Calculated properties

ordered Ba$_{0.25}$Sr$_{0.75}$Cl$_2$ (space group Pm$\bar{3}$m, cubic); revTPSS (remark: doubtful: it includes the strain energy of another functional's geometry); formation energy referenced to the Fm$\bar{3}$m phases of SrCl$_2$ and BaCl$_2$: 5.750 meV/atom